Simulation summary

compound & system & theory & remark & result \\
\hline
cleavage of CH3CH2OH* into CH2CH2OH* and H* on the (0001) face of ruthenium predosed with 1.9 chd per square nanometre & 1.59 nm² cell, chd: 1,3-cyclohexadiene & rev-vdW-DF2 & this method missed its lab check on clean surfaces' barriers; any barrier to entering the layer is left out & Ea,app (from the gas-phase reactant) 0.09 eV \\
splitting of SiH(CH3)3* into SiH(CH3)2* and CH3* on the (110) face of molybdenum with preadsorbed bromine at 5.3 × 10¹⁴ cm⁻² & surface cell area 1.12 nm² & optB88-vdW//rev-vdW-DF2 & the same calculation in rev-vdW-DF2 missed its lab check on clean surfaces' barriers; the layer rearranges into a higher form than its reference, and a lower one may exist; any barrier to entering the layer is left out; only an estimate, as no saddle converged & Ea,app (from the gas-phase reactant) 0.30 eV \\
the reaction IrCp(CO)2* → IrCp(CO)* + CO* on Ir(211) precovered with 5.5 H per nm² & 1.82 nm² cell & r2SCAN+rVV10//rev-vdW-DF2 & the same calculation in rev-vdW-DF2 missed its lab check on clean surfaces' barriers & Ea,app (from the gas-phase reactant) -4.16 eV; difference in gas-referenced transition-state energy between the covered and clean surfaces (covered − clean) 1.29 eV \\